DFT results

compound & symmetry & system & method & remark & result \\
\hline
tetragonal Sr4BiP2 & I-42d, tetragonal & - & SG4 & - & DOS within ~0.4 eV of E_F 0.755 states/eV per atom \\
triclinic GaAl2N2P & P1, triclinic & Sc dopant on an Al site (site 3 of 4), 1 of 8 replaced & r2SCAN & - & ΔE_sub -1.5 eV \\
hexagonal Y3NiCu2Al3 & P-62m, hexagonal & (10-10) face, 6.0 Å thick film & r2SCAN & - & surface energy σ 1.5 J m⁻² \\
monoclinic NiTi & - & (100) face, 5.6 Å thick film & PBEsol & - & DOS within ~0.2 eV of E_F 1.135 states/eV per atom \\
WMn2Si & Fm-3m & (110) surface, 8.1 Å film & r2SCAN & - & net magnetic moment μ 0.5 μB per atom \\
PtAu4Ag4 & I4/mmm & - & PBEsol & - & enthalpy of formation 0.0 eV atom⁻¹ \\
tetragonal Sr3AsClBr2 & P4/mmm, tetragonal & I dopant on a Br site, 1 of 8 replaced & LDA & doubtful: it includes the strain energy of another functional's geometry & ΔE_sub 0.7 eV \\
RuB & P63/mmc & (10-10) surface, 4.9 Å film & HSE12s & - & DOS within ~0.2 eV of E_F 0.428 states/eV per atom \\
tetragonal SnZn2HgS4 & P-42m, tetragonal & - & N12 & - & atomic volume 24 Å^3/atom \\
tetragonal AuGeAs2 & I-42d, tetragonal & Ag dopant on an Au site, 1 of 8 replaced & r2SCAN+SOC & doubtful: it includes the strain energy of another functional's geometry & ΔE_sub 0.3 eV \\
hexagonal MgGa2 & P63/mmc, hexagonal & (0001) face, 10.2 Å thick film & PBEsol & - & DOS within ~0.2 eV of E_F 0.389 states/eV per atom \\
β′-Mg9Si5 & - & Zn dopant on a Si site (site 2 of 3), 1 of 10 replaced & PBEsol & - & ΔE_sub 0.6 eV \\
monoclinic ordered In0.5Al0.5S & C2, monoclinic & (100) face, 20.0 Å thick film & HSEsol & doubtful: it includes the strain energy of another functional's geometry & surface energy σ 0.0 J m⁻² \\
monoclinic Ta5Bi & P2/m, monoclinic & - & HISS & - & calculated bandgap energy 0.0 eV \\
tetragonal BaPdAlSi2 & I-4m2, tetragonal & (100) face, 4.3 Å thick film & PBEsol+SOC & - & workfunction 3.3 eV \\
orthorhombic ScTeI & Pmmn, orthorhombic & two-dimensional crystal, layer number N = 1 & LDA & - & calculated bandgap energy 0.7 eV \\
PtGaGe & F-43m & neutral Ga vacancy, 24-atom cell & r2SCAN & - & mean outward NN displacement Δr around the defect 0.048 Å; maximum host-atom displacement 0.074 Å \\
L12 Co3Pd & - & - & AM05 & - & net magnetic moment μ 1.4 μB per atom \\
alpha-ferrous sulfate & - & neutral antisite Fe on the S sublattice, vs. pure elements, 36 atoms/cell & PBEsol & doubtful: it relaxed to a cell whose proportions differ from the given one's by over 8% & defect formation energy -0.4 eV \\
CsCl-type ruthenium monosilicide & - & - & r2SCAN+SOC & - & DOS within ~0.4 eV of E_F 0.137 states/eV per atom \\
SrZn3 & C2/m & Li substituting for Zn (site 3 of 3), 1 in 27 & r2SCAN+D3(BJ) & - & ΔE_sub 0.2 eV \\
monoclinic ordered RbKAgAs0.75P0.25 & Cm, monoclinic & - & GAM & doubtful: it includes the strain energy of another functional's geometry & enthalpy of formation -0.2 eV atom⁻¹ \\
Rh2Ge & - & slab model of the (100) surface, ~11 Å thick, outermost Rh replaced by Co & HSE06 & - & calculated bandgap energy 0.0 eV \\
orthorhombic ordered TiW0.5Mo0.5Se4 & Imm2, orthorhombic & Cl dopant on a Se site (site 3 of 4), 1 of 16 replaced & optB88-vdW & doubtful: it includes the strain energy of another functional's geometry & ΔE_sub -1.2 eV \\
HfPt9Sn2 & P4/mmm & Cu substituting for Pt (site 3 of 4), 1 in 36 & r2SCAN & - & DOS within ~0.4 eV of E_F 0.258 states/eV per atom \\
tetragonal Ti4CrPd3 & P4/mmm, tetragonal & - & MACE-MPA-0 (machine-learned potential) & - & C44 57.95 GPa; Poisson's ratio (Hill) 0.373; polycrystalline longitudinal sound velocity 5.220 km/s; polycrystalline transverse sound velocity 2.350 km/s; Debye temperature from elastic constants 318.5 K \\
B2 osmium monosilicide & - & Ru dopant on an Os site, 1 of 16 replaced & r2SCAN & - & ΔE_sub -0.6 eV \\
tetragonal BeCd3Te4 & I-42m, tetragonal & (100) face, 15.7 Å thick film & WC & - & E_vac − E_CBM 4.7 eV \\
hexagonal CoNi2InSb & P-6m2, hexagonal & (11-20) face, 6.2 Å thick film & r2SCAN & - & workfunction 4.5 eV \\
MgScGa & P63/mmc & (10-10) surface, 12.3 Å film & optB88-vdW & doubtful: it includes the strain energy of another functional's geometry & surface energy σ 1.6 J m⁻² \\
orthorhombic zinc orthostannate & Cmmm, orthorhombic & P dopant on an O site (3-fold site), 1 of 16 replaced & HSE06 & - & calculated widest gap in the density of states around E_F 0.801 eV; calculated gap between the highest occupied and lowest unoccupied levels 0.000 eV \\
hexagonal ordered Hg0.5Zn0.5S0.5Te0.5 & P63mc, hexagonal & I dopant on a Te site, 1 of 8 replaced & HSE06 & doubtful: it includes the strain energy of another functional's geometry & ΔE_sub 0.5 eV \\